Computed values

When gaseous Co(CO)2(NO)(OH2) (name: aquadicarbonyl(nitrosyl)cobalt) is calculated with ωB97M-V//ωB97X-D3(BJ) (remark: spin-contaminated), the Co 3d weight in the excess-electron MO of the fragmented anion is 82 %, the Co 4s weight in the excess-electron MO of the fragmented anion is 10 % and the root-mean-square (RMS) radius of the attached electron's orbital in the fragmented anion is 1.1 Å.